- Ba3Si6O9N4 (No. 143): derived from HSE06, and from the study of self-trapping (r2SCAN, with the carrier's self-interaction removed), with any spin-orbit correction calculated energy gap, corrected for any spin-orbit coupling, minus the depth of the self-trapped electron state below the CBM 3.45 eV
- alpha-Mg2V2O7 (P21/c): derived from HSE06, and from the study of self-trapping (r2SCAN, with the carrier's self-interaction removed), with any spin-orbit correction calculated energy gap, corrected for any spin-orbit coupling, minus the depth of the self-trapped electron state below the CBM 3.01 eV